Computed values

1. aqueous cleavage of the Si-N bond of SiCl(OH)2-NHSiH3 (a cluster model of nitride with leftover Cl) by HF with HCl, 3 extra explicit H2O, [preassociated etchant] = 1 M, associative mechanism: ωB97M-V/SMD//B3LYP-D4 (remark: this method missed its lab check; ωB97M-V's Si-N barriers are far below those from measured etch rates) maximum Gibbs energy rise from the reactants or any minimum to a later transition state at 25 °C 39.6 kJ/mol, lg(k/s⁻¹) per bond from Eyring theory at 25 °C and c(preassociated etchant) = 1 mol/L 5.9
2. the aqueous cleavage of the Si-Ge bond of SiH(GeH3)(SiH3)-GeH3 (a cluster model of SiGe) by OH⁻, 3 further explicit waters, etchant at 1 mol/L, associative path: LC-ωPBE-D3(BJ)/SMD//B3LYP-D4 (remark: this method missed its lab check; ωB97M-V's barriers for Ge and SiGe are far above those from measured etch rates) maximum Gibbs energy rise from the reactants or any minimum to a later transition state at 25 °C 60.5 kJ/mol, base-10 logarithm of the per-bond Eyring rate in s⁻¹ at 25 °C and an etchant concentration of 1 mol L⁻¹ 2.2
3. combined attack of HF and H3O⁺ on a GaCl2(H2O)-NHGa(OH)2(H2O) cluster representing GaN with Ga–N bond rupture in aqueous medium, via initial addition of the incoming ligand to the metal, 1 M etchant as a preformed complex, 3 added explicit waters: r²SCAN-D4/SMD//B3LYP-D4 (remark: this method missed its lab check; the metal has fewer neighbors than in many solids, so may react far more easily than its film; the metal may hold too few waters; ωB97M-V's barriers on metals are below measured ones; forms with a further bridge, which can be much lower, were left out) maximum Gibbs energy rise from the reactants or any minimum to a later transition state at 25 °C 64.4 kJ/mol, lg(k/s⁻¹) per bond from Eyring theory at 25 °C and c(preassociated etchant) = 1 mol/L 1.5
4. the aqueous cleavage of the Si-C bond of SiF3-CH2Cl (a cluster model of a low-k film, as made or after a plasma) by HF, 3 further explicit waters, etchant at 1 mol/L, associative path: ωB97M-V/C-PCM//B3LYP-D4 (remark: this method missed its lab check) maximum Gibbs energy rise from the reactants or any minimum to a later transition state at 25 °C 137.3 kJ/mol, base-10 logarithm of the per-bond Eyring rate in s⁻¹ at 25 °C and an etchant concentration of 1 mol L⁻¹ -11.3